DFT results

BaSiF6 in R-3m, Al on Si's site by r2SCAN with HSE06 band edges (remark: further charges may be stable) -> emission FWHM at 300 K for electron capture in charge state 0 1.00 eV
M'-YTaO4, neutral Ta vacancy (V_Ta), Ta-rich growth conditions by DFT-r2SCAN -> defect formation energy (no ionic relaxation) 19.09 eV, total magnetic moment change ΔM 1 Bohr magnetons
SiS2 in P21/c, S vacancy, site 4e at 0.25 0.14 0.49 by DFT-HSE06 -> (0/2+) CTL above the VBM 0.84 eV, (0/2+) CTL below the CBM 3.24 eV, (-/0) CTL above the VBM 3.70 eV, (-/0) CTL below the CBM 0.38 eV
cubic perovskite CsCaF3 in Pm-3m, Na atom occupying a Ca lattice site (Na_Ca) by r2SCAN with HSE06 band edges (remark: further charges may be stable) -> (-/0) CTL above the VBM 2.49 eV, (-/0) CTL below the CBM 6.75 eV
2H-MoSeS, N atom occupying a Se lattice site (N_Se), at the defect's most favorable μ limit by r2SCAN+rVV10 with HSE06 band edges -> formation energy ΔEf with the Fermi level at the center of the bandgap 1.05 eV
Gd3BiO7 in P-1, (010) surface plane, outermost layer O, subsurface O and 2 O, from the bulk band edges by DFT-r2SCAN -> ionization energy 6.07 eV
Rb2ZnH4 in Pnma, (100) surface plane, outermost layer Rb, subsurface H by DFT-r2SCAN -> directionally averaged tensile surface stress 0.2 N/m
2H-SiC, N atom occupying a C lattice site (N_C), at the defect's most favorable μ limit by r2SCAN with HSE06 band edges (remark: further charges may be stable) -> formation energy ΔEf with the Fermi level at the center of the bandgap 0.42 eV
double perovskite Sr2MgUO6, Mg vacancy (V_Mg), at the defect's most favorable μ limit by r2SCAN with HSE06 band edges (remark: further charges may be stable) -> defect formation energy at the valence band maximum (q = +2) 3.01 eV, defect formation energy at the valence band maximum (q = +1) 3.76 eV, defect formation energy at the valence band maximum (q = 0) 4.81 eV, defect formation energy at the valence band maximum (q = -1) 5.67 eV, defect formation energy at the valence band maximum (q = -2) 6.78 eV
PdSe2 in C2/c, (001) surface plane, outermost layer Se, subsurface Pd by DFT-r2SCAN -> Se surface-atom displacement along the outward normal, referenced to the slab center 0.12 Å
Cu3GeO2(PO4)2 in P21/m, neutral P vacancy (V_P), Wyckoff position 2e at (0.5, 0.25, 0.13), P-rich limit by DFT-r2SCAN -> defect formation energy (no ionic relaxation) 15.05 eV, total magnetic moment change ΔM 1 Bohr magnetons
wurtzite ZnSe, interstitial Zn (Zn_i) by r2SCAN with HSE06 band edges (remark: further charges may be stable) -> (+/2+) CTL above the VBM 1.39 eV, (+/2+) CTL below the CBM 1.07 eV, (0/+) CTL above the VBM 1.77 eV, (0/+) CTL below the CBM 0.69 eV
Ga5As3S3 in Pmm2, As antisite on the S site (As_S), site multiplicity 2, Wyckoff letter h, frac. coords 0.5 0.34 0.27 by DD-RSH-CAM (remark: further charges may be stable) -> (-/0) CTL above the VBM 0.62 eV, (-/0) CTL below the CBM 1.36 eV
NixFe1−xTa2O6 (x = 0.75) in P42/mnm, random substitutional alloy by r2SCAN+U -> mixing enthalpy 0.5 meV atom⁻¹, alloy interaction parameter 0.025 eV per shared site, mass per unit volume 8.35 g/cm^3, excess volume over the linear Vegard interpolation between end members 0.0 %
Eu2Cu(SO4)2(TeO3)2 in P-1, (010) surface plane, outermost layer O, subsurface O and EuSO2Te by DFT-r2SCAN -> magnetic moment within the atomic spheres of the uppermost Eu atoms 6.11 Bohr magnetons, magnetic moment within the atomic spheres of the uppermost Cu atoms 0.45 Bohr magnetons
Ba4PN in P2/m by r2SCAN+rVV10 -> first-neighbor distance r(Ba–N) 2.78 Å, first-neighbor distance r(Ba–P) 3.10 Å